- Ta3WC4 in P-1, C2/m order with 42% unlike pairs: SevenNet-l3i5 (machine-learned potential) total energy with respect to the C2/c-ordered phase 2.552 meV/atom
- Y3ScP4 in Pm-3m, #221: PET-MAD-S 1.6 (machine-learned potential) mean atomic volume 22.0 Å³ per atom
- ScSi2TaO8 in I-4m2: DFT (PBE) directionally averaged hole effective mass (harmonic mean) 2.526 mₑ
- Pb3Si5C4 in P3m1, #156: LAK calculated E_gap 0.00 eV